Calculated properties

Within r²SCAN + SOC, FrY2CuS4 [Cmcm, #63] is found to have a spin-orbit-induced spin splitting in the valence band of 0.00 meV, a valence-band spin-splitting constant of 0.00 eV Å, a CB spin splitting of 0.00 meV and a spin-splitting coefficient α_CB of 0.00 eV Å.